Simulation summary

Q: What does DFT (PBEsol) give for Zn8Sn (I4/mmm)?
A: The energy of formation is 0.07 eV/atom.

Task: estimate the DFT (PBEsol) result for NaSn2As2 (R-3m) (uniaxial strain ε = -0.75% along [1-100]).
Answer: density of states within about 0.2 eV of the Fermi level 0.327 states/eV per atom, energy relative to the unstrained cell 0.298 meV/atom and uniaxial stress, positive in tension -0.492 GPa

Task: estimate the TM result for V3Te2Se2 (C2/m) (magnetic ordering: ferromagnetic).
Answer: net moment 0.24 μB/atom

Task: estimate the optPBE-vdW result for Y4Ga3Sn (Pmm2).
Answer: energy of formation -0.71 eV/atom

Q: What does rev-vdW-DF2 give for Hf2Zr2NbS10 (P3m1) (at 0.5 GPa)?
A: The volume is 21.3 Å³/atom.

Q: What does r2SCAN+SOC give for WPtGe (Pnma) (with the lattice vectors of TiPtGe)?
A: The density of states within about 0.4 eV of the Fermi level is 0.477 states/eV per atom.

Task: estimate the PBEsol+DMFT result for La3TiAl2O9 (P-3m1) (pressurized to 12 GPa).
Answer: largest lasting moment of a d shell in the paramagnet 0.884 μB and largest instantaneous moment of a d shell 1.365 μB

Q: What does r2SCAN meta-GGA give for Mn5Pt (P-62m)?
A: The density of states within about 0.2 eV of the Fermi level is 1.200 states/eV per atom, the shear modulus (Hill average) is 132.3 GPa, the Young's modulus (Hill average) is 347.3 GPa, the elastic constant C11 is 461.0 GPa, the elastic constant C12 is 261.9 GPa and the elastic constant C13 is 188.9 GPa.

Task: estimate the BLYP+D3 result for Cu2CdSiS2Se2 (Fmm2).
Answer: hole mass (harmonic mean over directions) 0.440 m_e

Q: What does HSE06 hybrid DFT give for Sc2PSe (Pmmn) (biaxially strained by +1.5% in the (001) plane, cell otherwise fixed)?
A: The calculated band gap is 0.00 eV.

Q: What does PBEsol+DMFT give for Hf3NbO8 (Cmmm) (-1% uniaxial strain along [001])?
A: The largest lasting moment of a d shell in the paramagnet is 0.936 μB and the largest instantaneous moment of a d shell is 1.481 μB.

Task: estimate the BEEF-vdW result for Fe5Co6In (Immm) (-1.6% (001) biaxial strain).
Answer: net moment 1.93 μB/atom